Simulation summary

According to r2SCAN+rVV10, NH2 adsorbed on a free monolayer of MoS2 (coverage 0.72 per nm², intact) has a shortest adsorbate-surface N(ads)···S(surf) contact (non-bonded) of 2.84 Å and a largest Δd(N-H) on adsorption of 0.001 Å.